First-principles data

r2SCAN shifted to the HSE06 gap predicts that K2CsBO3 (Pmmn, #59) has an index of refraction along a at a wavelength of 589 nm of 1.67, a n (E ∥ b, λ = 589 nm) of 1.63 and a refractive index along the c axis at 589 nm of 1.68.
r2SCAN+U gives NiBa2F6 (P-3m1, #164) an ab-plane effective electron mass of 21 m_0.